First-principles data

## YPb3 (Pm-3m), lattice fixed to that of CaPb3
HSE06 results
remark: doubtful
density of states within about 0.2 eV of the Fermi level: 0.484 states/eV per atom
mean Fermi velocity: 6.736 10⁵ m/s

## InCuFe2S4 (I-42m), under biaxial strain of +0.75% in the (001) plane
PBEsol results
density of states within about 0.2 eV of the Fermi level: 0.847 states/eV per atom
largest spin moment on one atom: 2.701 μB
energy relative to the unstrained cell: 0.295 meV/atom
mean in-plane stress, positive in tension: 0.493 GPa

## Pd5AuBi4 (Immm)
r²SCAN-L results
density of states within about 0.2 eV of the Fermi level: 0.465 states/eV per atom

## CaYAg2Ga4 (Amm2), under uniaxial strain of -3% in the [100] direction
LAK results
density of states within about 0.2 eV of the Fermi level: 0.276 states/eV per atom

## Co3Ga2In2 (R-3m), under biaxial strain of -0.75% in the (10-10) plane
PBEsol results
density of states within about 0.2 eV of the Fermi level: 0.838 states/eV per atom
energy relative to the unstrained cell: 1.203 meV/atom
mean in-plane stress, positive in tension: -1.695 GPa

## Nb2InO6 (C2/m), at 8 gigapascals
PBEsol results
density of states within about 0.2 eV of the Fermi level: 0.466 states/eV per atom

## 1T-NbSe2, under uniaxial strain of -2.4% in the [11-20] direction
optB88-vdW results
density of states within about 0.2 eV of the Fermi level: 0.599 states/eV per atom
mean Fermi velocity: 4.553 10⁵ m/s
energy relative to the unstrained cell: 4.528 meV/atom
uniaxial stress, positive in tension: -2.907 GPa

## Hf5N4 (I4/m), under biaxial strain of -2.4% in the (110) plane
PBEsol results
remark: doubtful: the k-mesh, or the interpolation on it, may be too coarse
density of states within about 0.2 eV of the Fermi level: 0.420 states/eV per atom

## TiNi3Au2 (Cmmm)
r2SCAN results
density of states within about 0.2 eV of the Fermi level: 0.519 states/eV per atom

## Ti2Cu3 (P4/nmm)
PBEsol results
density of states within about 0.2 eV of the Fermi level: 0.477 states/eV per atom
spin polarisation near the Fermi level: -5.51 %
largest spin moment on one atom: 0.245 μB

## Sc2FeSn4Ge2 (I4/mmm)
vdW-DF2 results
remark: doubtful
density of states within about 0.2 eV of the Fermi level: 0.233 states/eV per atom

## Al5PAs4 (R-3m), +1.2% uniaxial strain along [0001]
vdW-DF-cx results
density of states within about 0.2 eV of the Fermi level: 0.346 states/eV per atom

## Fe2Ga (P-3m1)
PBEsol results
density of states within about 0.2 eV of the Fermi level: 0.548 states/eV per atom
mean Fermi velocity: 4.691 10⁵ m/s
spin polarisation near the Fermi level: -29.34 %
shear modulus (Hill average): 61.71 GPa
Young's modulus (Hill average): 165.9 GPa
elastic constant C11: 318.3 GPa

## Mo3P2 (P4/mbm)
LAK results
density of states within about 0.2 eV of the Fermi level: 0.711 states/eV per atom

## MgTi3Ru4 (R-3m)
r²SCAN+SOC results
density of states within about 0.2 eV of the Fermi level: 0.644 states/eV per atom

## CrFeAl (I4mm)
r²SCAN-L results
density of states within about 0.2 eV of the Fermi level: 0.826 states/eV per atom
mean Fermi velocity: 2.222 10⁵ m/s